First-principles data

At the r²SCAN+rVV10 level, K3VS4 [Pnma] (remark: without LO-TO splitting) shows a highest zone-center phonon of 510 cm⁻¹.
At the r²SCAN+U level, Sr2Co(BO3)2 [No. 12] shows a rms displacement at 298 K (B, a) of 0.072 Å, a rms displacement at 298 K (B, b) of 0.070 Å, a rms displacement at 298 K (B, c) of 0.079 Å, a rms displacement at 298 K (O, a) of 0.082 Å, a rms displacement at 298 K (O, b) of 0.079 Å and a rms displacement at 298 K (O, c) of 0.105 Å.
At the DFT (r2SCAN) level, olivine-type LiMgPO4 (absolute temperature 300 K) shows a frequency below which heat is carried in 100 nm grains (50%) of 115 cm-1 and a frequency below which heat is carried in 100 nm grains (90%) of 251 cm-1.
At the HSE06 + SOC level, electrons as charge carriers in RbGeCl3 [No. 11] shows a Seebeck coefficient at 300 K (doping 1e+18 per cm³) of -605 μV/K, a Seebeck coefficient at 300 K (doping 1e+19 per cm³) of -408 μV/K, a Seebeck coefficient at 300 K (doping 1e+20 per cm³) of -220 μV/K and a Seebeck coefficient at 300 K (doping 1e+21 per cm³) of -99 μV/K.